Calculated properties

At the r2SCAN molecular dynamics level, one impact of a neutral 50 eV Ar atom on Si(100)-(2×1), with one H on each dimer atom (incident along the normal, on a line that passes 1.92 Å from Si 1.2 Å below the top and 0.14 Å from Si 2.5 Å below the top, slab at 0 K) (remark: one trajectory, not a mean) shows a nearest approach of the impinging particle to any hydrogen atom of 2.74 Å, a nearest approach of the impinging particle to any silicon atom of 1.38 Å, a maximum recoil energy E_r,max of Si slab atoms of 36.47 eV and a maximum recoil energy E_r,max of H slab atoms of 0.09 eV.